Crystal & Space group & System & Theory & Result \\
\hline
GeSi3C3Sn & P3m1 & under -1.5% of biaxial strain in the (0001) plane (on the ordered crystal's own axes) & GGA-PBEsol & unit-cell parameter a 3.302 Å; lattice parameter c 11.49 Å \\
(110) AgMgSb surface & F-43m & 6.9 Å film & GGA-PBEsol & electronic density of states near the Fermi level (within about 0.2 eV) 0.232 states/eV per atom \\
GaAl5N6 & Cm & - & PW91 & theoretical width of the largest electronic gap close to E_F 3.582 eV; theoretical energy separation between the highest filled and lowest empty states 3.582 eV \\
B27 TiSi & - & - & r2SCAN+rVV10 & electronic density of states near the Fermi level (within about 0.2 eV) 0.275 states/eV per atom \\